Computed values

HfO2, (010) film, about 8 Å thick, with Ti for the outermost Hf / PBEsol / mean distance to the nearest neighbour 1.942 Å / height between the outermost atoms 6.508 Å / distance from a replaced site to the nearest atom of the rest of the film 1.786 Å
Zr2HfLa4O12 [R-3] / PBEsol / density 7.190 g/cm³ / mean distance to the nearest neighbour 2.133 Å / lattice constant a 5.797 Å / lattice constant c 26.39 Å / mean distance from Zr to its 6 nearest neighbours 2.103 Å / mean distance from Hf to its 6 nearest neighbours 2.077 Å